HISS predicts that substitutional Rh on the Si site (Rh_{Si}) in beta-SiC (spin-polarized, total moment 1 μB at charge state 0 and 2 μB at charge state -1) (remark: such values missed their lab check) has a relaxation energy (charge 0, from the geometry of charge -1) of 0.33 eV, a Huang Rhys factor (charge 0, from the geometry of charge -1) of 5.3, an effective phonon energy (charge 0, along the 0/-1 configuration coordinate) of 53 meV, a relaxation energy (charge -1, from the geometry of charge 0) of 0.34 eV, a Huang Rhys factor (charge -1, from the geometry of charge 0) of 5.3 and an effective phonon energy (charge -1, along the 0/-1 configuration coordinate) of 57 meV.
HSE06 hybrid DFT gives substitutional Ti on the Hf site adjacent to an O monovacancy (Ti_{Hf}–V_{O}) in monoclinic HfO2 (O site in a shell of 4 Hf, mean radius 2.20 Å, charge states -1 and -2 with net moments of 1 μB and 2 μB respectively) (remark: such values missed their lab check) a relaxation energy (charge -1, from the geometry of charge -2) of 0.83 eV, a Huang Rhys factor (charge -1, from the geometry of charge -2) of 17, an effective phonon energy (charge -1, along the -1/-2 configuration coordinate) of 41 meV, a relaxation energy (charge -2, from the geometry of charge -1) of 0.78 eV, a Huang Rhys factor (charge -2, from the geometry of charge -1) of 16 and an effective phonon energy (charge -2, along the -1/-2 configuration coordinate) of 39 meV.
HISS gives substitutional B on the Ga site adjacent to an As monovacancy (B_{Ga}–V_{As}) in GaAs (net magnetization 1 μB (q = 0), 0 μB (q = -1), metastable geometry for q = 0) (remark: the same atoms are lower as another defect; a lower electronic state was found; the pair isn't bound at some charges; such values missed their lab check) a relaxation energy (charge 0, from the geometry of charge -1) of 0.55 eV and a relaxation energy (charge -1, from the geometry of charge 0) of 0.57 eV.
HSE06 hybrid DFT gives substitutional Pd on the Al site (Pd_{Al}) in AlN (spin-polarized, total moment 2 μB at charge state -1 and 1 μB at charge state -2) (remark: such values missed their lab check) a relaxation energy (charge -1, from the geometry of charge -2) of 0.65 eV, a Huang Rhys factor (charge -1, from the geometry of charge -2) of 12, an effective phonon energy (charge -1, along the -1/-2 configuration coordinate) of 45 meV, a relaxation energy (charge -2, from the geometry of charge -1) of 0.63 eV, a Huang Rhys factor (charge -2, from the geometry of charge -1) of 12 and an effective phonon energy (charge -2, along the -1/-2 configuration coordinate) of 41 meV.
HISS predicts that Cr on La's site in hexagonal La2O3 in P-3m1 (net spin 5 μB at charge -2 and 4 μB at charge -3) (remark: one charge is never the lowest (negative U); the spin is unsure; it has rearranged away from the named sites; such values missed their lab check) has a relaxation energy (charge -2, from the geometry of charge -3) of 0.95 eV, a Huang Rhys factor (charge -2, from the geometry of charge -3) of 52, an effective phonon energy (charge -2, along the -2/-3 configuration coordinate) of 14 meV and an effective phonon energy (charge -3, along the -2/-3 configuration coordinate) of 15 meV.
HSE06 hybrid DFT gives a C substitutional adjacent to a F interstitial defect (C_{Si}–F_{i}) in Si (net magnetization 1 μB (q = 0), 0 μB (q = -1), metastable geometry for q = -1) (remark: one charge is never the lowest (negative U); one charge would lose its carrier to a band; such values missed their lab check) a relaxation energy (charge 0, from the geometry of charge -1) of 0.24 eV, a Huang Rhys factor (charge 0, from the geometry of charge -1) of 11, an effective phonon energy (charge 0, along the 0/-1 configuration coordinate) of 23 meV, an effective phonon energy (charge -1, along the 0/-1 configuration coordinate) of 25 meV and an emission width at 0 K (hole capture at charge -1) of 0.18 eV.
r2SCAN meta-GGA predicts that a N interstitial defect (N_{i}) in HfZrO4 in Pc (net magnetization 0 μB (q = +3), 1 μB (q = +2), metastable geometry for q = +2) (remark: from an extrapolated curve; such values missed their lab check) has a relaxation energy (charge +2, from the geometry of charge +3) of 4.24 eV.
r2SCAN meta-GGA predicts that substitutional C on the Al site (C_{Al}) in corundum (Al2O3) (spin-polarized, total moment 2 μB at charge state +3 and 1 μB at charge state +2) (remark: one charge would lose its carrier to a band; from an extrapolated curve; such values missed their lab check) has a relaxation energy (charge +3, from the geometry of charge +2) of 0.69 eV and a Huang Rhys factor (charge +3, from the geometry of charge +2) of 11.